[PBE] tetragonal Cu2GaAlSe4 (I-4, #82), -1.5% [001] uniaxial strain, lateral dimensions fixed: conduction-band effective mass = 0.07 m0
[MACE-MPA-0 (machine-learned potential)] tetragonal MnFe3 (P4/mmm, #123) (remark: without LO-TO splitting): highest phonon wavenumber at q = 0 (without LO–TO splitting) = 200 cm⁻¹
[PBE+U] monoclinic Ca2VOsO6 (P21/c, #14): net magnetic moment μ = 0.10 Bohr magnetons per atom
[LDA] hexagonal Ga2TaNbN4 (P-6m2, #187), P-6m2 site ordering, fraction of unlike pairs = 20% (remark: doubtful: it includes the strain energy of another functional's geometry): configurational energy relative to the ordered P-6m2 structure containing 40% unlike pairs = 137.3 meV per atom
[CHGNet 0.3.0 (machine-learned potential)] Ba2LaAg5S6 (C2/m), +2.4% biaxial strain in the (001) plane: elastic strain energy = 4.236 meV per atom, average in-plane normal stress (+ tensile, − compressive) = 1.074 GPa
[PBEsol] monoclinic Si3GeO8 (C2, #5), lattice fixed to that of SnSi3O8: calculated VBM–CBM gap = 4.75 eV
[LDA] rhombohedral sodium ferrite (R-3m, #166), opposite spins on successive (11-20) layers: highest spin magnetic moment among all atomic sites = 0.944 μ_B, energy relative to the ferromagnetically initialized state = 44.68 meV per Fe atom; vs experiment: NaFeO2 (β, Pna21): ordered moment = 4.2 μB (for Fe, 290 K)
[HSE06@PBE] molybdenum diselenide, nanosheet: calculated VBM–CBM gap = 2.06 eV